Calculated properties

ZrHf2C2N in I4mm / PET-MAD-S 1.6 (machine-learned potential) / formation enthalpy: -1.43 eV per atom
NbVO4 in I-4m2, ferromagnetic order / PBEsol / formation enthalpy: -2.56 eV per atom
Nb2Hf2C3N in R3m / LDA / formation enthalpy: -1.11 eV per atom
W2O3S3 in Cmm2 / rev-vdW-DF2 / formation enthalpy: -1.14 eV per atom
HfSnO4 in R-3m / PBEsol / formation enthalpy: -2.51 eV per atom
MgCd2SnS4 in P3m1 / r2SCAN / formation enthalpy: -0.82 eV per atom
Sc4In3N7 in C2/m / PET-OMat-S (machine-learned potential) / formation enthalpy: -0.99 eV per atom
InNO3 in R3m / PBE / formation enthalpy: -0.56 eV per atom
VBiPb2O6 in Amm2 / SCAN (remark: doubtful: it includes the strain energy of another functional's geometry) / formation enthalpy: -1.73 eV per atom
BiNa2SbO4 in P1 / PBE / formation enthalpy: -1.41 eV per atom
AlBN2 in R3 / MACE-MPA-0+D3(BJ) (machine-learned potential) / formation enthalpy: -0.99 eV per atom
ScInGaN3 in P3m1 / PBE / formation enthalpy: -0.67 eV per atom
Al3Ga4As6P in I-4m2 / MACE-MPA-0 (machine-learned potential) / formation enthalpy: -0.43 eV per atom
SnIrO4 in Cmmm / PBE / formation enthalpy: -1.13 eV per atom
TiPbS3 in R3m / rev-vdW-DF2 / formation enthalpy: -0.98 eV per atom
MoP2 in C2/m / MS2 (remark: doubtful: it includes the strain energy of another functional's geometry) / formation enthalpy: -0.45 eV per atom